Simulation summary

When Rh(acac)(CO)2 adsorbed on Rh(111) precovered with 10.2 O per nm² (1.57 nm² cell, acac: acetylacetonate) is calculated with rev-vdW-DF2 (remark: this method missed its lab check on clean surfaces; it binds differently on the clean surface), the adsorption energy penalty vs. the clean surface (positive = weaker binding) is 2.18 eV.

We ran r2SCAN+rVV10 on the reaction Ru(tmm)(CO)3 → Ru(tmm)(CO)2* + CO (Ru(tmm)(CO)3 = tricarbonyl(trimethylenemethane)ruthenium) on OH-functionalized 4H-SiC(0001) with one group on each top-layer Si atom (slab cell with a surface area of 0.98 nm²) (remark: this method missed its lab check on barriers; a higher saddle may lie on the way; on the hexagonally stacked one of this polytype's two terraces) and found that its ETS − EIS, with the adsorbed state as initial state (IS) is 1.87 eV and its transition-state energy relative to the separated reactants is 1.37 eV.

When Sn substituting for one Si atom at a depth of 4.5 Å in Si-terminated IrSi(011) (c > a > b cell setting) is calculated with BEEF-vdW on rescaled rev-vdW-DF2 geometries (remark: the same calculation in rev-vdW-DF2 missed its lab check on pure metals; a whole plane shifted sideways, so it may depend on the slab's size), the ΔE_sub for host + α-Sn(s) → Sn-substituted host + Si(s) is 1.67 eV.

We ran PBEsol on a cluster of 3 copper atoms on the (101) face of α-cristobalite SiO2 bearing 4.9 silicon-hydrogen bonds per square nanometer (unreacted adsorbed state) (remark: the same calculation in r2SCAN+rVV10 missed its lab check; rests on an intact structure that is metastable against reacting with the surface; the flat form may be barely stable, or a saddle) and found that its energy of the heaped or upright form less the flat-lying form is 0.41 eV.